[PET-MAD-S 1.6 (machine-learned potential)] RbYTe2 (P63/mmc): E_f = -1.69 eV atom⁻¹
[r²SCAN] PbCaS2 (R-3m): E_f = -1.55 eV atom⁻¹
[SevenNet-0 (machine-learned potential)] KRbGa2Te4 (I422): E_f = -0.72 eV atom⁻¹
[HSE] NaSe2F2 (C2/m): E_f = -1.26 eV atom⁻¹
[GGA-PBEsol] B2PSb (P-4m2): E_f = 0.09 eV atom⁻¹
[SevenNet-l3i5 (machine-learned potential)] Mn2GeS4 (I-42m) (remark: doubtful: it relaxed to a cell whose proportions differ from the given one's by over 8%): E_f = -0.49 eV atom⁻¹
[HSE] LiCuInAlTeS3 (P1): E_f = -0.90 eV atom⁻¹
[N12] Pb2HgSSe2 (P3m1): E_f = -0.23 eV atom⁻¹
[DFT-LDA] BeAg2GeO4 (I-4) (remark: doubtful: it includes the strain energy of another functional's geometry): E_f = -1.49 eV atom⁻¹
[rSCAN] HfAu5Al (P4/mmm) (remark: doubtful: it includes the strain energy of another functional's geometry): E_f = -0.31 eV atom⁻¹
[SOGGA] In4NP3 (Cm): E_f = -0.04 eV atom⁻¹
[r²SCAN] MgHgO2 (P63/mmc): E_f = -1.70 eV atom⁻¹